DFT results

bare Cu(111) versus AlN(0001), with NH2 on three in four of the top Al atoms and NH3 on the rest, initial uptake of HfCl4 with no inhibitor, precursor at 10 Pa
functional: transition-state theory on r2SCAN+rVV10 (no better than guessing on published processes)
remark: this method missed its lab check on sticking probabilities; first steps on ideal surfaces, not a film's selectivity; the limits are for a further step that takes 1 s or no time; this approach missed its lab check on selectivity
lower limit of log10 of the uptake rate on Cu(111) over that on AlN (150 °C): -3.0
lower limit of log10 of the uptake rate on Cu(111) over that on AlN (250 °C): -5.5
lower limit of log10 of the uptake rate on Cu(111) over that on AlN (350 °C): -7.0
upper limit of log10 of the uptake rate on Cu(111) over that on AlN (150 °C): 0.0
upper limit of log10 of the uptake rate on Cu(111) over that on AlN (250 °C): 0.0
upper limit of log10 of the uptake rate on Cu(111) over that on AlN (350 °C): 0.2